Task: estimate the HSE06 on r2SCAN+rVV10 geometries result for a slab model of the monoclinic HfO2 (010) surface (P21/c, free-standing, 6 cation layers) (2 O adsorbed as peroxide per 26 Å² cell on each surface) (remark: this method missed its lab check; the k-mesh can miss a band edge).
Answer: ionization energy (IE) from the bulk VBM to the mean vacuum level of the two faces 8.96 eV

Q: What does r2SCAN+rVV10 give for a T-phase (P42/nmc) ZrO2 (101) film with 5 layers of metal ions and vacuum on both sides (planes indexed using lattice constants 3.6, 3.6, 5.2 Å, after adsorption of 3 NH3 on each face of the 45 Å² cell) (remark: not checked against measurements; it may have no barrier to the lower form; sensitive to the arrangement of H; only metastable; the k-mesh can miss a band edge)?
A: The VBM depth below the mean vacuum level of the two faces is 4.59 eV, the electron affinity averaged over both surfaces is 0.68 eV and the calculated band gap (counting any surface states) is 3.9 eV.